Calculated properties

Task: estimate the r²SCAN, of the electrons alone result for Tl2BiIBr4 (Pnma).
Answer: birefringence 0.132 and refractive index 2.391